transition-state theory on r2SCAN+rVV10 gives the reaction MoOCl3* + H2 → MoHCl3(OH)* on amorphous SiO2 with 4.1 OH per nm², carrying the product of O-H* + MoOCl4 → O-MoOCl3* + HCl (1.45 nm² cell, gas at 10 Pa) (remark: not checked against measurements; one patch of a glass that a learned potential made; the slab has a lower form; with estimated vibrations) a base-10 logarithm of the Arrhenius A factor for reaction from the adsorbed precursor state in s⁻¹ at 250 °C of 9.0 and a decadic logarithm of the rate coefficient in s⁻¹ for reaction out of the adsorbed state at 250 °C of -11.4.

PBE0-D3(BJ)//ωB97X-D3(BJ) predicts that the gas-phase dissociative ionization e⁻ + P(OMe)3 → P(OMe)2 + OCH3⁺ (rearranged) + 2 e⁻ (remark: not checked against measurements) has a 0 K thermochemical threshold energy of 11.07 eV.

HSE06 on r2SCAN+rVV10 geometries gives Ti-substituted ZrO2 (monoclinic, P21/c) with a Ti cation fraction of 6.25% (coherent with the (001) plane of the polar phase at +3% biaxial strain, in its own most stable orientation, one SQS supercell (Zr30Ti2O64)) (remark: not checked against measurements) a relative energy with respect to the ferroelectric Pca2_1 film of -112.3 meV per formula unit.

r2SCAN+rVV10 gives the reaction Si-C + H2O → Si-OH + H-C of one molecule with one Si-C bond in hydrogenated amorphous silicon carbon nitride (SiCN:H) with 39 at.% H (model composition Si36N22C28H54) (at one 1.85 Å bond picked as typical, with the attacked Si bonded to 1 H, 1 N and 2 C, and the leaving C to 1 H and 3 Si at angles of 106°, 110° and 116° to the bond, at the transition state) (remark: the glass is a bond-switching model) a q_Bader(attacked Si) of 2.90 e, a leaving C Bader charge of -1.93 e, a net atomic charge of the molecule's O from Bader analysis of -1.35 e and a q_Bader(transferred H) of 0.36 e.

DFT-r2SCAN predicts that YNiSn (Pnma) (r2SCAN structure, axes b < a < c) has a ballistic conductance per unit area across the (001) plane of 0.335 ×10¹⁵ S/m², a ballistic conductance per unit area across the (100) plane of 0.378 ×10¹⁵ S/m², a ballistic conductance per unit area across the (010) plane of 0.539 ×10¹⁵ S/m², a ballistic conductance per unit area across the (110) plane of 0.497 ×10¹⁵ S/m², a ballistic conductance per unit area across the (101) plane of 0.361 ×10¹⁵ S/m² and a ballistic conductance per unit area across the (011) plane of 0.506 ×10¹⁵ S/m².

r2SCAN+rVV10 gives HfO2 + 18.8 at.% Sc (cation basis), orthorhombic Pbca, antipolar, with 4.69% of O sites empty to balance the dopant charge (fully relaxed Hf26Sc6O61 supercell, one special quasi-random structure) (remark: not checked against measurements; the polar phase is strongly distorted; a more distorted form of the stress-free polar phase is lower) a ΔE vs. Pca2_1 of -13.3 meV per formula unit.

rev-vdW-DF2//r2SCAN+rVV10 gives the etch step (*GeH)(*Si)2SiF + HF(g) + H2O(g) → (*Si)2SiF2 + *GeH2 + H2O(g) (HF breaking the Si-Ge dimer bond, with H2O as the proton's relay) on (100) surface of Si0.5Ge0.5 in the 2×1 reconstruction with one H at each end of every dimer (central Si, starting bonds to F/Si/Si/Ge = 1.62/2.35/2.36/2.46 Å, dissociation of the 2.46 Å bond, 1.22 nm² per cell) (remark: r2SCAN+rVV10 missed its lab check on barriers; one random arrangement of the alloy) an activation energy from the adsorbed state of 0.78 eV, a barrier height relative to the separated reactants of -0.02 eV, a backward barrier from the surface-bound products of 1.52 eV and an overall barrier height (greatest energy of any state above any preceding one, desorption steps included) of 0.79 eV.

r2SCAN-D4//ωB97X-D3(BJ) gives gaseous CoF(CO)3⁺ (quartet, cation of: tricarbonylfluorocobalt) (remark: a ground state's spin is unsure) an E_elec(S = 1/2) − E_elec(S = 3/2) of -0.09 eV.